According to r2SCAN+rVV10, In_3 on TiN(111):NH, with NH in all sites of the next N layer (most stable three-dimensional or standing geometry) (remark: an idealized termination) has a shortest In-In distance in the cluster of 3.06 angstrom, a shortest adsorbate–N(surface) distance of 2.27 angstrom, a net atomic charge summed over the cluster, Bader method of 1.47 e, a cluster net spin magnetic moment from Hirshfeld analysis of 0.5 μ_B and a metal–support adhesion energy of the whole cluster, with the free cluster held in its adsorbed shape (positive if bound) of 2.10 eV.

At the r2SCAN+rVV10 level, a 6-atom In cluster on bare C54-TiSi2(001) (lowest heaped or upright form) (remark: the thin slab distorts; the surface is metastable, as it has a lower form) shows a shortest In-In distance in the cluster of 2.90 angstrom, a shortest adsorbate–Si(surface) distance of 2.75 angstrom, a net atomic charge summed over the cluster, Bader method of -0.09 e, a cluster net spin magnetic moment from Hirshfeld analysis of 0.0 μ_B and a metal–support adhesion energy of the whole cluster, with the free cluster held in its adsorbed shape (positive if bound) of 8.63 eV.